{"formula": "Hf2SnSe6", "case": "neutral Se-on-Sn antisite in a sheet, 36-atom cell", "xc": "hybrid DFT (HSE06)", "E_vac − E_CBM [eV]": 5.25}